Si3CGe2 in I-4m2, (100) surface, 5.4 Å film by DFT-PBE (remark: doubtful: it includes the strain energy of another functional's geometry) → surface energy 0.97 J/m²